Computed values

compound & symmetry & system & functional & migration energy for vacancy-mediated Be diffusion along the most favorable pathway [eV] \\
\hline
Sc$_4$Zr$_2$Cu$_8$Be$_{12}$Zn$_3$ & I4/mmm, no. 139 & ion: Be, by: vacancy, directions: 1 & r2SCAN (on a learned potential's structures, which DFT didn't relax again where its forces were small, with any size correction from that potential's own relaxations) & 1.02 \\